G0W0@ωB97X-D3(BJ)//ωB97X-D3(BJ) gives gaseous AcOtBu (name: tert-butyl acetate) (remark: not checked against measurements) an ionization energy of occupied level 17, counted from the highest, degenerate levels grouped of 20.4 eV, an ionization energy of occupied level 18, counted from the highest, degenerate levels grouped of 22.7 eV, an ionization energy of occupied level 19, counted from the highest, degenerate levels grouped of 24.0 eV, an ionization energy of occupied level 20, counted from the highest, degenerate levels grouped of 25.9 eV, an ionization energy of occupied level 21, counted from the highest, degenerate levels grouped of 31.0 eV and an ionization energy of occupied level 22, counted from the highest, degenerate levels grouped of 33.5 eV.
G0W0@ωB97X-D3(BJ)//ωB97X-D3(BJ) gives gaseous GeMe3(dmae) (name: (2-dimethylaminoethoxy)trimethylgermane) (remark: not checked against measurements) an ionization energy of occupied level 17, counted from the highest, degenerate levels grouped of 20.9 eV, an ionization energy of occupied level 18, counted from the highest, degenerate levels grouped of 21.9 eV, an ionization energy of occupied level 19, counted from the highest, degenerate levels grouped of 22.8 eV, an ionization energy of occupied level 20, counted from the highest, degenerate levels grouped of 22.9 eV, an ionization energy of occupied level 21, counted from the highest, degenerate levels grouped of 23.6 eV and an ionization energy of occupied level 22, counted from the highest, degenerate levels grouped of 28.5 eV.